DFT results

When Si3Te2S (P-3m1) is calculated with r2SCAN+rVV10, the shear modulus is 44 GPa and the Young's modulus is 107 GPa. We ran r2SCAN+rVV10 on MgCd2Te3 (Cc) and found that its calculated least direct gap is 1.79 eV.